Formula; Symmetry; Functional; Colour CIELAB (L*); Colour CIELAB (a*); Colour CIELAB (b*); Colour CIELAB (C*)
MgIr2Si2; P4/nmm; r2SCAN meta-GGA; 79; 3; 0.00; 3